Calculated properties

Q: What does LDA on PBEsol geometries give for randomly placed interstitial C atoms in W (space group Im-3m) (3.0 per 100 lattice sites)?
A: The N(E_F) is 0.52 states/(eV atom).